Calculated properties

Calculations on Mg₄Au₃Cu (space group R3̄m) with WC yield a DOS near EF (about ±0.4 eV) of 0.282 states/eV per atom.